Calculated properties

Formula & Symmetry & Case & Theory & Remark & Isotropic ⁴⁷Ti hyperfine coupling a [MHz] & Axial ⁴⁷Ti hyperfine coupling b (A∥ = a + 2b) [MHz] \\
\hline
rutile TiO2 & P42/mnm & vanadium (V, which isn't a vacancy) on Ti's site, charge 0, spin 1/2, about C2v symmetry, nucleus: Ti with 6 O at 1.90 to 2.01 Å, 2.92 Å from the atom with the most spin, mean of 2 alike & r²SCAN on HSE06 geometries & hardly checked against measurements for such a metal; its structure isn't quite that of the measured centre; in a test radical the isotropic part was over 25% off the all-electron value & -6.01 & 0.07 \\